Calculated properties

PBE0-D3(BJ) gives the gas-phase reaction RhF3 → RhF2 + F (remark: not checked against measurements) a BDE_298 of 245.6 kJ mol⁻¹ and a ΔrS(298 K, 1 bar) of 113 J/(mol K).

r2SCAN predicts that interstitial Zn in alpha-quartz SiO2 in P3221 has a minimum Zn–O interatomic distance in charge state +2 of 1.97 Å, a minimum Zn–O interatomic distance in charge state +1 of 2.18 Å, a minimum Zn–O interatomic distance in charge state 0 of 2.15 Å and a minimum Zn–Si interatomic distance in charge state -2 of 2.31 Å.

r2SCAN + harmonic transition-state theory predicts that H migration by the interstitial mechanism in Ni3Si in Pm-3m (no tunneling, under 1 bar of H2, as if the solution stayed dilute and no compound formed) (remark: not checked against measurements) has a base-10 logarithm of the permeability in atoms per meter per second at 100 °C of 2.6, a base-10 logarithm of the permeability in atoms per meter per second at 400 °C of 10.2 and a base-10 logarithm of the permeability in atoms per meter per second at 800 °C of 13.8.

optB88-vdW//rev-vdW-DF2 gives the reaction CH* → C* + H* on N-terminated ε-TaN(10-11) (remark: not checked against measurements) a reaction energy for separately adsorbed reactants and products of 0.54 eV.

LDA gives rock salt-type GaN:Y (50% of cations) (σ = 0, single SQS configuration, Ga24Y24N48) (remark: the same calculation in r2SCAN+rVV10 missed its lab check) a ΔE vs. wurtzite (B4) of 209.2 meV per formula unit.

HSE06 gives the point defect Ta_i in CuAu-ordered AlGaAs2 (ordered phase of the alloy) (remark: a lower state may be missing; this method missed its lab check) a highest thermodynamically stable charge state of 2 e and a lower limit of the stable charge states of 0.00 e.

PBEsol predicts that perovskite-phase AgNbO3 (P21/c, fully optimized at zero pressure, pseudocubic axes ordered a ≤ b ≤ c, single-domain fixed-cell response at 0 K) (remark: the same calculation in r2SCAN+rVV10 missed its lab check) has a min. principal dielectric constant (static) of 33.5, an intermediate principal static relative permittivity of 62.5 and a static dielectric constant κ along the highest-permittivity principal axis of 86.6.

PBEsol on r2SCAN geometries predicts that Ti_i migration in tantalum nitride Ta2N in P-31m (remark: not checked against measurements; a lower, disordered structure isn't counted; a lower path may be missing) has an Em in the (001) plane of 0.83 eV, a migration energy for three-dimensional diffusion of 0.87 eV and a formation energy of the highest transition state for Ti migration, referenced to bulk Ti of 7.79 eV.

r2SCAN+rVV10 predicts that ZrCl4 adsorbed on fluorinated wurtzite ZnO(10-10), with 11.9 F per nm² (coverage 0.75 per nm², intact) (remark: the surface is metastable, as it has a lower form; at best metastable, as a reacted form is lower in r2SCAN+rVV10; a bond of the surface opens) has a slab deformation energy of 4.01 eV, a deformation energy of the adsorbate of 2.86 eV, an interaction energy between the deformed adsorbate and the deformed surface of -9.37 eV, a nonlocal dispersion contribution to the adsorption energy of -0.80 eV, a ΔZPE of adsorption of 0.04 eV and a largest harmonic wavenumber of the adsorbed species of 514 cm⁻¹.

r2SCAN+SOC + a Boltzmann size-effect model gives intermetallic SrPd5 in P6/mmm (orientation-averaged, single crystal, diffuse surface scattering (p = 0)) (remark: not checked against measurements; its bulk resistivity comes from a calculation that missed its lab check) a resistivity at 295 K for a film thickness of 5 nm of 34.1 uOhm cm, a resistivity at 295 K for a film thickness of 10 nm of 27.9 uOhm cm, a resistivity at 295 K for a film thickness of 20 nm of 24.7 uOhm cm and a resistivity at 295 K for a film thickness of 50 nm of 22.9 uOhm cm.

r2SCAN predicts that an O atom (neighbours Ga at 1.80 Å (which has 4 O), Ga at 1.83 Å (4 O), Ga at 2.01 Å (5 O); 2.87 Å from the defect) at an O vacancy holding two H (charge 0; as two H on metals; the missing O was bonded to 2 Ga and 1 Zn; nearest metals Ga at 1.9 Å, Ga at 2.0 Å, Zn at 2.2 Å, Ga at 3.1 Å and Ga at 3.2 Å) in amorphous In-Ga-Zn oxide (In:Ga:Zn = 1:3:2) (remark: not checked against measurements; a learned potential made the glass; with the core hole its sign may differ) has an initial-state O 1s core-level binding energy shift relative to the O average in the defect-free film of -0.51 eV and a change in the atom's initial-state O 1s binding energy on introducing the defect of -0.49 eV.

PBE0-D3(BJ)/SMD//B3LYP-D4 with no outer waters gives the aqueous conversion of [Al(HCO3)(OH)(H2O)4]⁺ (octahedral, singlet, ligand bound by 1 O, protonated at O) to [Al(CO3)(H2O)4]⁺ (octahedral, singlet, ligand bound by 2 O) (balanced by liquid water; ligand, in any protonation state: carbonate) (remark: not checked against measurements) a change in standard Gibbs free energy at 25 °C of 14.0 kJ mol⁻¹.

RPBE//r2SCAN+rVV10 gives the reaction AsH3(g) → AsH2* + H* (dissociative adsorption) at the two atoms of one dimer (bare Si and bare Si) on otherwise hydrogen-terminated Si(001) 2x1 surface (2.36 nm² supercell) (remark: not checked against measurements) an adsorption energy before reaction, E(adsorbed) − E(separated) of -0.31 eV and a reaction energy with the separated reactants as the zero of energy, to the product of -2.02 eV.

a collision-limit estimate on CCSD(T)//PBE0-D3(BJ) gives the gas-phase reaction GaMe3(OMe2) → GaMe3 + Me2O (remark: not checked against measurements) an upper-bound log10 k(p→∞) at 200 °C, with k in s⁻¹ of 11.7 and an upper-bound log10 k(p→∞) at 300 °C, with k in s⁻¹ of 12.6.

HSE06 gives the point defect Ru_Mo in alpha-MoTe2 (atoms exchanged with reservoirs of the pure elements) (remark: a hybrid suits this metal reservoir poorly; not checked against measurements) a midgap formation energy of 0.79 eV, a favoured charge state with the Fermi energy at the middle of the band gap of 0.00 e, a formation energy (charge +1, Fermi level at VBM) of 0.38 eV and a formation energy (charge 0, Fermi level at VBM) of 0.79 eV.

PBEsol at r2SCAN's lattice gives the point defect C_N in beta-Si3N4 in P6_3/m (charge -1, Cs symmetry, local vibrational mode: the only one) (remark: may lie within the host's longitudinal optical band) a harmonic frequency ω of 1159 cm⁻¹.

ωB97M-V/SMD//B3LYP-D4 predicts that the aqueous oxidation of the Si-Si bond of SiH(OSiH3)2-SiH3 (a cluster model of silicon's native oxide) by HO2⁻ (1 M etchant, +3 explicit H2O, multi-step oxidation) (remark: this method missed its lab check; no saddle was found, so a constrained structure stands in for it; in ωB97M-V/SMD it lies below a neighboring minimum, so is no barrier from that side) has a ΔG of TS1 for Si-O bond formation at 25 °C with respect to the separate reactants of 15.8 kJ mol⁻¹.

r2SCAN+rVV10 gives a free-standing (011) slab of monoclinic (P21/c) Hf0.5Zr0.5O2 with 8 cation layers (alternating Hf and Zr planes, 1 O per surface per 38 Å² cell replaced by 2 F each) (remark: not checked against measurements) a mean bond length of F bound to 1 cation (at the face with the higher vacuum level) of 1.91 Å, a mean Bader charge of F bound to 1 cation (at the face with the higher vacuum level) of -0.69 e, a ⟨M–F⟩ bond length of 2-coordinated F at the higher-vacuum-level termination of 2.15 Å, a mean atoms-in-molecules (AIM) charge per F atom bonded to 2 cations at the face whose vacuum level lies higher of -0.76 e, a ⟨M–O⟩ bond length of 3-coordinated O at the higher-vacuum-level termination of 2.11 Å and a mean atoms-in-molecules (AIM) charge per O atom bonded to 3 cations at the face whose vacuum level lies higher of -1.31 e.

ωB97M-V/SMD//B3LYP-D4 gives the first transition state of Sn-O bond breaking in the aqueous etching of SnO2 by HBr (modeled with the Sn(OH)3-OSn(OH)3 cluster) (3 further explicit waters, etchant at 1 mol/L, its parts already together, a path on which the metal first binds the new group; at this point: Sn-Br forms and H transfer) a Sn-O WBO (bond to leaving group) of 0.36, an IAO net charge q(Sn) of the central atom of 1.94 e, an IAO atomic charge on the departing O atom of -0.84 e and a bond order (Wiberg) of the nascent Sn–Br bond of 0.13.

HSE06 gives C on O's site in monoclinic HfO2 in P21/c (on the O site with 3 Hf neighbours at a mean 2.08 Å, net spin 1 μB at charge +5 and 0 μB at charge +4) (remark: it has rearranged away from the named sites; one charge is never the lowest (negative U); other motions may carry the capture; one vibration describes it poorly; from an extrapolated curve; such barriers missed their lab check, and real ones can be far lower) a Marcus activation energy for electron capture by the defect in charge state +5 of 0.24 eV.

r2SCAN gives Ga on Al's site next to interstitial O in α-Al2O3 in R-3c (charge 0, C1 symmetry) a d(O–O) at the defect of 1.456 Å and a net spin magnetic moment of 0 μ_B.

PBEsol + transition-state theory with r2SCAN vibrations gives the Si adatom on Ni/Si-terminated fluorite NiSi2(110) (unreconstructed surface) (remark: the same calculation in r2SCAN missed its lab check on pure metals' adatoms; this ideal face wouldn't be stable in equilibrium) a decimal logarithm of the defect diffusivity in cm²/s for surface migration across [-110] at 300 °C of -8.5.

PBE0-D3(BJ)//ωB97X-D3(BJ) predicts that dissociative electron ionisation of an isolated SnHBr3 molecule giving neutral SnHBr2, Br⁺ and 2 outgoing electrons (remark: not checked against measurements) has a 0 K thermochemical threshold energy of 14.87 eV.

transition-state theory on optB88-vdW//r2SCAN+rVV10 predicts that the reaction HfCl4 → HfCl3* + Cl* at a full inhibitor layer of bis(dimethylamino)dimethylsilane (bound by SiMe2(NMe2)2 → SiC6H17N2* + ½ H2; 2.0 per nm²) on Mo (110), bare (1.54 nm² surface unit cell, gas-phase pressure of 10 Pa) (remark: not checked against measurements; from a constrained structure, not a true saddle; the inhibitors move aside, over an unknown barrier; the top may be a constrained point on the way into the layer; with estimated vibrations) has an activation energy of the reaction from the adsorbed state, from the local Arrhenius slope at 250 °C of 0.67 eV, a log10 k_fwd (k_fwd in s⁻¹, adsorbed reactant) at 250 °C of 6.4, a log10(k_rev/s⁻¹) at 250 °C of -4.9 and a log10 of the reaction probability per surface collision at 250 °C of -5.0.